We ran r2SCAN meta-GGA on an O atom (bonded to 1 Ga and 2 Zn; 2.82 Å from the defect) at interstitial H (charge -1; as H on metal; nearest metals In at 1.8 Å, Zn at 2.0 Å, Ga at 2.9 Å, Ga at 3.0 Å and Ga at 3.2 Å) in non-crystalline InGaZnO₄ (remark: not checked against measurements; a learned potential made the glass; usually not the lowest form at this charge; includes a lasting rearrangement of the glass; without the cell's charged background, about 0.2 eV higher per unit of positive charge; with the core hole its sign may differ) and found that its initial-state O 1s core-level binding energy shift relative to the O average in the defect-free film is -0.86 eV and its change in the atom's initial-state O 1s binding energy on introducing the defect is -0.17 eV.